Calculations on NdMn3V4O12 (space group R-3) with r2SCAN+U yield an electron DOS mass mde of 3.5 mₑ, an effective density of states for electrons at room temperature of 1.6e+20 per cm³, an energy of the next same-spin conduction band above the lowest conduction band of 0.00 eV, an energy distance to the bottom of the conduction band of opposite spin of 1.19 eV, a mh of 7.9 mₑ and a density of states effective mass of holes of 11 mₑ. With DFT-r2SCAN, we obtain for BaLa2TiN4 (space group Cmcm) an electron DOS mass mde of 0.62 mₑ, an effective density of states for electrons at room temperature of 1.2e+19 per cm³, a spacing of the two lowest CBs of 0.43 eV, a mh of 3.2 mₑ, a density of states effective mass of holes of 5.1 mₑ and an effective valence band density of states (300 K) of 2.9e+20 per cm³. Calculations on Na2Mn2CrO6 (space group C2) with r2SCAN+U yield an electron DOS mass mde of 5.0 mₑ, an effective density of states for electrons at room temperature of 2.8e+20 per cm³, an energy of the next same-spin conduction band above the lowest conduction band of 0.35 eV, an energy distance to the bottom of the conduction band of opposite spin of 0.17 eV, a mh of 16 mₑ and a density of states effective mass of holes of 9.2 mₑ. Calculations on CsNa(BH4)2 (space group R-3m) with DFT-r2SCAN yield an electron DOS mass mde of 0.82 mₑ, an effective density of states for electrons at room temperature of 1.9e+19 per cm³, a spacing of the two lowest CBs of 0.96 eV, a mh of 4.4 mₑ, a density of states effective mass of holes of 17 mₑ and an effective valence band density of states (300 K) of 1.8e+21 per cm³. With r2SCAN+U, we obtain for ZnNiPuO6 (space group C2/c) an electron DOS mass mde of 11 mₑ, an effective density of states for electrons at room temperature of 8.8e+20 per cm³, an energy of the next same-spin conduction band above the lowest conduction band of 0.00 eV, a mh of 8.4 mₑ, a density of states effective mass of holes of 11 mₑ and an effective valence band density of states (300 K) of 9.2e+20 per cm³. Calculations on C17H18N2OS (space group P-1) with r2SCAN+rVV10 yield an electron DOS mass mde of 5.5 mₑ, an effective density of states for electrons at room temperature of 3.2e+20 per cm³, a spacing of the two lowest CBs of 0.04 eV, a mh of 36 mₑ, a density of states effective mass of holes of 12 mₑ and an effective valence band density of states (300 K) of 1.1e+21 per cm³. With DFT-r2SCAN, we obtain for Na2N2O3·H2O (space group Pbcm) an electron DOS mass mde of 15 mₑ, an effective density of states for electrons at room temperature of 1.4e+21 per cm³, a spacing of the two lowest CBs of 0.00 eV, a mh of 4.7 mₑ, a density of states effective mass of holes of 5.3 mₑ and an effective valence band density of states (300 K) of 3e+20 per cm³. With DFT-r2SCAN, we obtain for Ba6Cu11F34 (space group P-1) an electron DOS mass mde of 15 mₑ, an effective density of states for electrons at room temperature of 1.5e+21 per cm³, an energy of the next same-spin conduction band above the lowest conduction band of 0.00 eV, a density of states effective mass of holes of 14 mₑ, an effective valence band density of states (300 K) of 1.3e+21 per cm³ and an energy separation to the next valence band of the same spin of 0.08 eV. With DFT-r2SCAN, we obtain for CdCr2Se3S (space group Imm2) an electron DOS mass mde of 0.55 mₑ, an effective density of states for electrons at room temperature of 1e+19 per cm³, an energy of the next same-spin conduction band above the lowest conduction band of 0.08 eV, an energy distance to the bottom of the conduction band of opposite spin of 0.09 eV, a mh of 2.8 mₑ and a density of states effective mass of holes of 3.3 mₑ. With r2SCAN+rVV10, we obtain for Rb3Ca2Br2Cl5 (space group I4/mmm) an electron DOS mass mde of 0.42 mₑ, an effective density of states for electrons at room temperature of 6.8e+18 per cm³, a spacing of the two lowest CBs of 0.33 eV, a mh of 6.9 mₑ, a density of states effective mass of holes of 10 mₑ and an effective valence band density of states (300 K) of 8.3e+20 per cm³. With r2SCAN+U, we obtain for FrMnFeF6 (space group Imma) an electron DOS mass mde of 8.0 mₑ, an effective density of states for electrons at room temperature of 5.7e+20 per cm³, an energy of the next same-spin conduction band above the lowest conduction band of 0.01 eV, an energy distance to the bottom of the conduction band of opposite spin of 2.64 eV, a mh of 2.5 mₑ and a density of states effective mass of holes of 1.9 mₑ. Calculations on CuAl2Br8 (space group C2/m) with r2SCAN+rVV10 yield an electron DOS mass mde of 16 mₑ, an effective density of states for electrons at room temperature of 1.6e+21 per cm³, an energy of the next same-spin conduction band above the lowest conduction band of 3.51 eV, a mh of 9.1 mₑ, a density of states effective mass of holes of 7.7 mₑ and an effective valence band density of states (300 K) of 5.4e+20 per cm³. With DFT-r2SCAN, we obtain for Sr3(SeO3)2I2 (space group C2) an electron DOS mass mde of 3.9 mₑ, an effective density of states for electrons at room temperature of 2e+20 per cm³, a spacing of the two lowest CBs of 0.04 eV, a mh of 2.9 mₑ, a density of states effective mass of holes of 3.2 mₑ and an effective valence band density of states (300 K) of 1.4e+20 per cm³. Calculations on SrPbF4 (space group P4/mmm) with DFT-r2SCAN yield an electron DOS mass mde of 0.51 mₑ, an effective density of states for electrons at room temperature of 9.2e+18 per cm³, a spacing of the two lowest CBs of 2.79 eV, a mh of 3.5 mₑ, a density of states effective mass of holes of 8.3 mₑ and an effective valence band density of states (300 K) of 6e+20 per cm³. Calculations on K3La2NdTe6 (space group C2/m) with r2SCAN+rVV10 yield an electron DOS mass mde of 1.4 mₑ, an effective density of states for electrons at room temperature of 4.1e+19 per cm³, a spacing of the two lowest CBs of 0.23 eV, a mh of 0.72 mₑ, a density of states effective mass of holes of 1.3 mₑ and an effective valence band density of states (300 K) of 3.6e+19 per cm³. Calculations on BaTaO2N (space group P4/mmm) with DFT-r2SCAN yield an electron DOS mass mde of 0.74 mₑ, an effective density of states for electrons at room temperature of 1.6e+19 per cm³, a spacing of the two lowest CBs of 0.08 eV, a mh of 0.38 mₑ, a density of states effective mass of holes of 0.54 mₑ and an effective valence band density of states (300 K) of 1e+19 per cm³. With DFT-r2SCAN, we obtain for Cu6MnTaS8 (space group P-4m2) an electron DOS mass mde of 12 mₑ, an effective density of states for electrons at room temperature of 1e+21 per cm³, an energy of the next same-spin conduction band above the lowest conduction band of 0.00 eV, a mh of 1.6 mₑ, a density of states effective mass of holes of 4.1 mₑ and an effective valence band density of states (300 K) of 2.1e+20 per cm³. With DFT-r2SCAN, we obtain for Ba2TaN3 (space group C2/c) an electron DOS mass mde of 1.3 mₑ, an effective density of states for electrons at room temperature of 3.9e+19 per cm³, a spacing of the two lowest CBs of 0.13 eV, a mh of 3.3 mₑ, a density of states effective mass of holes of 5.0 mₑ and an effective valence band density of states (300 K) of 2.8e+20 per cm³. With DFT-r2SCAN, we obtain for SnP2N4 (space group Cmm2) an electron DOS mass mde of 2.6 mₑ, an effective density of states for electrons at room temperature of 1e+20 per cm³, a spacing of the two lowest CBs of 0.01 eV, a mh of 2.4 mₑ, a density of states effective mass of holes of 5.5 mₑ and an effective valence band density of states (300 K) of 3.2e+20 per cm³. Calculations on NaNb3O8 (space group Ibam) with DFT-r2SCAN yield an electron DOS mass mde of 2.8 mₑ, an effective density of states for electrons at room temperature of 1.2e+20 per cm³, a spacing of the two lowest CBs of 0.72 eV, a mh of 1.7 mₑ, a density of states effective mass of holes of 6.3 mₑ and an effective valence band density of states (300 K) of 3.9e+20 per cm³. With DFT-r2SCAN, we obtain for MgTi2O5 (space group P21) an electron DOS mass mde of 5.7 mₑ, an effective density of states for electrons at room temperature of 3.4e+20 per cm³, a spacing of the two lowest CBs of 0.00 eV, a mh of 3.1 mₑ, a density of states effective mass of holes of 3.5 mₑ and an effective valence band density of states (300 K) of 1.6e+20 per cm³. Calculations on Tb4N2Se3 (space group C2/m) with DFT-r2SCAN yield an electron DOS mass mde of 1.8 mₑ, an effective density of states for electrons at room temperature of 5.9e+19 per cm³, a spacing of the two lowest CBs of 1.03 eV, a mh of 0.76 mₑ, a density of states effective mass of holes of 1.0 mₑ and an effective valence band density of states (300 K) of 2.7e+19 per cm³. With r2SCAN+U+rVV10, we obtain for Cs3K3MnBr8 (space group R-3m) an electron DOS mass mde of 0.28 mₑ, an effective density of states for electrons at room temperature of 3.8e+18 per cm³, an energy of the next same-spin conduction band above the lowest conduction band of 1.16 eV, an energy distance to the bottom of the conduction band of opposite spin of 0.27 eV, a mh of 24 mₑ and a density of states effective mass of holes of 12 mₑ. Calculations on La2MgVO6 (space group P21/c) with r2SCAN+U yield an electron DOS mass mde of 5.2 mₑ, an effective density of states for electrons at room temperature of 3e+20 per cm³, an energy of the next same-spin conduction band above the lowest conduction band of 0.02 eV, a mh of 11 mₑ, a density of states effective mass of holes of 8.2 mₑ and an effective valence band density of states (300 K) of 5.9e+20 per cm³.